At the r2SCAN meta-GGA level, the Σ99 (771)[1-10] symmetric tilt grain boundary in rock-salt TiN (remark: a lower structure may exist) shows a radius of the largest interstitial hole, to the nearest nucleus of 2.09 Å.

At the r2SCAN meta-GGA level, the Σ77 (8-23)[11-2] symmetric tilt grain boundary in fcc Rh (remark: a lower structure may exist; may depend on the cell's size) shows a radius of the largest interstitial hole, to the nearest nucleus of 2.27 Å.

At the r2SCAN meta-GGA level, the Σ5(430)/(100)[001] asymmetric tilt GB in fcc Cu shows a radius of the largest interstitial hole, to the nearest nucleus of 1.98 Å.

According to r2SCAN meta-GGA, the Σ5 (210)[001] symmetric tilt grain boundary in θ-CuAl2 has a radius of the largest interstitial hole, to the nearest nucleus of 1.97 Å.